First-principles data

[DFT-r2SCAN] (010)-oriented ordered Hf₀.₅Zr₀.₅O₂ surface in Pc, 15.1 Å film: ionization potential = 7.34 eV
[DFT (LDA)] SSeZr in P3m1, freestanding sheet, 5 layers (remark: doubtful): ionization potential = 5.99 eV
[DFT-PBEsol] ordered MoTe₀.₅S₀.₅Se, freestanding sheet: ionization potential = 5.23 eV
[DFT (LDA)] (110)-oriented GeHfTe₄ surface in Cmc2₁, 7.7 Å film: ionization potential = 5.03 eV